DFT results

[r2SCAN+rVV10] Cs3BiS4 (Pnma): volume = 37 Å³/atom
[PBEsol] BaPtSi (P2_13, cubic), (201) facet: surface energy = 1.1 J/m2
[r2SCAN+rVV10] BaIr4Bi12 (Im-3, cubic): shear modulus = 40 GPa, Young's modulus = 104 GPa
[r2SCAN+rVV10] MgIn2SiP4 (I-42m, tetragonal): shear modulus = 36 GPa, Young's modulus = 93 GPa
[r2SCAN] Ti2MoB4C (R-3m, rhombohedral): volume = 9 Å³/atom
[r2SCAN] Li2MgGe (Fm-3m, cubic): density = 2.94 g/cm³, energy above competing phases = 99 meV/atom, cohesive energy = 2.48 eV/atom, states at Fermi level = 0.17 per eV per atom
[r2SCAN] TaRh6In5 (P2/m, monoclinic): magnetic moment = 0.0 μB/atom
[HSE06] Cu4Nb4Mo3Se14 (R-3, rhombohedral): computed band gap = 0.7 eV
[r2SCAN] K2SrIn3B4SbN4 (P3m1, trigonal): magnetic moment = 0.0 μB/atom
[r2SCAN] Sc2Os3Al (P6_3/mmc, hexagonal), (0001) facet: surface energy = 2.0 J/m2
[HSE06] LiY8Cu3P4O8 (P63mc): computed band gap with spin-orbit coupling = 1.21 eV
[r2SCAN] NiTi2Te4 (P2/c, monoclinic), (100) facet, slab: large: adsorption energy of H by r2SCAN = 0.48 eV, adsorption energy of OH by r2SCAN = 0.38 eV, adsorption energy of H less that of OH by r2SCAN = 0.10 eV
[r2SCAN] Mn2TaGa (Fm-3m, cubic), (210) facet: work function = 4.1 eV
[r2SCAN+D4] SbSeBr (antimony selenobromide) (P2_1/m, monoclinic): density = 4.99 g/cm³, energy above competing phases = 32 meV/atom [measured: SbSeBr (Pnma): density = 5.57 g/cm³ (298 K, X-ray)]
[r2SCAN+rVV10] RbCuBeTe2 (I-4m2, tetragonal): formation energy = -0.6 eV/atom
[r2SCAN] Fe4Ni5 (C2/m, monoclinic): bulk modulus = 195 GPa
[r2SCAN] GdAuO3 (Pbcm, orthorhombic): bulk modulus = 126 GPa
[HSE06, as a correction to r2SCAN+rVV10] Cd7PdCl12F6 (P312, trigonal), (0001) facet: ionisation energy by HSE06 = 8.71 eV, electron affinity by HSE06 at the most stable face = 5.75 eV
[r2SCAN+rVV10] SrPbS2 (R-3m, rhombohedral), neutral lead vacancy, Pb-rich: formation energy = 3.3 eV
[r2SCAN] RbAu(OH)4 (Amm2): volume = 12 Å³/atom
[r2SCAN] Nd8O9Se3 (C2/m, monoclinic): density = 6.74 g/cm³, energy above competing phases = 36 meV/atom
[r2SCAN+rVV10] H2TeO4 (P21/c): computed band gap = 2.8 eV
[derived from HSE06, and from the study of self-trapping (r2SCAN+rVV10, with the carrier's self-interaction removed), with any spin-orbit correction] Zn2(NH2)F3 (Cmcm, orthorhombic): computed band gap, with any spin-orbit shift, less the depth of the self-trapped hole's level = 2.77 eV
[r2SCAN] NdGaO3 (Pnma): density = 7.49 g/cm³, energy above competing phases = 0 meV/atom [measured: density = 7.561 g/cm³ (perovskite, from unit-cell volume)]